Computed values

the reaction RhCp(CO)2* → RhCp(CO)* + CO* on Rh(111) precovered with 5.1 O per nm², 1.57 nm² cell / optB88-vdW//rev-vdW-DF2 (remark: the same calculation in rev-vdW-DF2 missed its lab check on clean surfaces' barriers; the saddle has no imaginary mode on a rigid slab) / activation barrier from the adsorbed reactant 0.06 eV / energy of the transition state relative to the gas-phase reactant -2.71 eV / energy of the transition state less that on the clean surface, both relative to the gas 0.41 eV